DFT results

Formula	Space group	System	Theory	Remark	Result
InGa2	Fd-3m, #227	Pb_In, substitution level 1/8	HSEsol	doubtful	density of states within about 0.4 eV of the Fermi level 0.433 states/eV per atom
HfW2TiSi4	Pm	Ga substituting for Si (site 1 of 4), 1 in 16	r2SCAN	-	lattice constant a 4.893 Å; lattice constant b 4.005 Å; lattice constant c 6.160 Å; mean distance from the doped site to its 10 nearest neighbours 2.680 Å; change in volume per atom 0.484 %
B4N3P	Amm2	neutral B vacancy (next to 2 N), 64-atom cell, from the pure elements	rMS-RPBEl	doubtful: it includes the strain energy of another functional's geometry	formation energy -0.65 eV
Sc2Ti2Ge2N	I4/mmm	(100) surface, 8.0 Å film	PBEsol	-	surface energy 1.79 J/m²